1. KTl2VF6 [P21/c]: r2SCAN+U shifted to the HSE06 gap lowest photon energy with direct absorption coefficient α_dir ≥ 1 μm⁻¹ 3.70 eV, calculated optical absorption onset relative to Eg 0.16 eV, lowest photon energy with direct absorption coefficient α_dir ≥ 10 μm⁻¹ 6.94 eV, linear absorption coefficient (direct transitions, 589 nm) 0.00 per μm, η_max of an ideal 0.5 μm thick solar cell (direct transitions only) 0.2 %
2. KNaV₄O₉·2H₂O [#15]: r2SCAN+U shifted to the HSE06 gap lowest photon energy with direct absorption coefficient α_dir ≥ 1 μm⁻¹ 4.14 eV, calculated optical absorption onset relative to Eg 0.33 eV, lowest photon energy with direct absorption coefficient α_dir ≥ 10 μm⁻¹ 6.47 eV, linear absorption coefficient (direct transitions, 589 nm) 0.00 per μm, η_max of an ideal 0.5 μm thick solar cell (direct transitions only) 0.1 %
3. calcium silver aluminum fluoride (CaAgAlF₆) [#163]: r2SCAN shifted to the HSE06 gap lowest photon energy with direct absorption coefficient α_dir ≥ 1 μm⁻¹ 6.29 eV, calculated optical absorption onset relative to Eg 1.10 eV, lowest photon energy with direct absorption coefficient α_dir ≥ 10 μm⁻¹ 8.72 eV, linear absorption coefficient (direct transitions, 589 nm) 0.00 per μm, η_max of an ideal 0.5 μm thick solar cell (direct transitions only) 0.0 %
4. AcBO₃ [#62]: r2SCAN shifted to the HSE06 gap lowest photon energy with direct absorption coefficient α_dir ≥ 1 μm⁻¹ 7.04 eV, calculated optical absorption onset relative to Eg 0.39 eV, lowest photon energy with direct absorption coefficient α_dir ≥ 10 μm⁻¹ 7.96 eV, linear absorption coefficient (direct transitions, 589 nm) 0.00 per μm, η_max of an ideal 0.5 μm thick solar cell (direct transitions only) 0.0 %
5. ordered Ba₀.₈Sr₀.₂Cl₂ [#87]: r2SCAN+rVV10 shifted to the HSE06 gap lowest photon energy with direct absorption coefficient α_dir ≥ 1 μm⁻¹ 7.11 eV, calculated optical absorption onset relative to Eg 0.32 eV, lowest photon energy with direct absorption coefficient α_dir ≥ 10 μm⁻¹ 7.45 eV, linear absorption coefficient (direct transitions, 589 nm) 0.00 per μm, η_max of an ideal 0.5 μm thick solar cell (direct transitions only) 0.0 %
6. rubidium cadmium bromide (RbCd₃Br₇) [#12]: r2SCAN+rVV10 shifted to the HSE06 gap lowest photon energy with direct absorption coefficient α_dir ≥ 1 μm⁻¹ 3.37 eV, calculated optical absorption onset relative to Eg 0.29 eV, lowest photon energy with direct absorption coefficient α_dir ≥ 10 μm⁻¹ 4.14 eV, linear absorption coefficient (direct transitions, 589 nm) 0.00 per μm, η_max of an ideal 0.5 μm thick solar cell (direct transitions only) 1.9 %
7. C8H18N8O4S2 [P21/c]: r2SCAN+rVV10 shifted to the HSE06 gap lowest photon energy with direct absorption coefficient α_dir ≥ 1 μm⁻¹ 4.46 eV, calculated optical absorption onset relative to Eg 0.07 eV, lowest photon energy with direct absorption coefficient α_dir ≥ 10 μm⁻¹ 4.51 eV, linear absorption coefficient (direct transitions, 589 nm) 0.00 per μm, η_max of an ideal 0.5 μm thick solar cell (direct transitions only) 0.0 %
8. cesium rubidium chloride (CsRb₂Cl₃) [#71]: r2SCAN+rVV10 shifted to the HSE06 gap lowest photon energy with direct absorption coefficient α_dir ≥ 1 μm⁻¹ 6.31 eV, calculated optical absorption onset relative to Eg 0.06 eV, lowest photon energy with direct absorption coefficient α_dir ≥ 10 μm⁻¹ 7.02 eV, linear absorption coefficient (direct transitions, 589 nm) 0.00 per μm, η_max of an ideal 0.5 μm thick solar cell (direct transitions only) 0.0 %